{"compound": "methylated amorphous SiO2 as a model for SiOCH, with 2.8 Si–CH3 nm⁻² and 1.4 OH nm⁻²", "system": "reaction C3H9Si* + H2 → C3H10Si + H* at a full inhibitor layer of (dimethylamino)trimethylsilane (bound by SiMe3(NMe2) + H* → SiC3H9* + C2H7N; 0.7 per nm²), 1.45 nm² cell", "method": "ωB97M-V//r²SCAN+rVV10", "remark": "r2SCAN+rVV10 missed its lab check on layers' densities and losses; one patch of a glass that a learned potential made; the slab may have a lower form", "surface reaction barrier starting from the adsorbed state [eV]": 2.71, "energy of the transition state with respect to the separated reactants [eV]": 2.67, "adsorbed-product state energy with respect to the isolated reactants [eV]": 0.89, "overall energy change of reaction from isolated reactants to isolated products [eV]": 1.38, "desorption energy E_des of the gas-phase product [eV]": 0.50}
{"compound": "Si(111), with one H on each top Si atom", "system": "etch step (*Si)GeH(OH)2 + HF(g) + H2O(g) → *SiH + GeHF(OH)2(g) + H2O(g) (HF breaking the last Ge-Si back bond, with H2O as the proton's relay), 1.15 nm² cell", "method": "RPBE//r²SCAN+rVV10", "remark": "r2SCAN+rVV10 missed its lab check on barriers", "E_act (adsorbed reactants → TS) [eV]": 1.95, "energy of the transition state with respect to the infinitely separated reactants [eV]": 1.35, "reverse barrier height measured from the adsorbed product state [eV]": 1.86, "effective activation energy Ea,eff (largest rise from any state to any subsequent state, desorption included) [eV]": 2.00}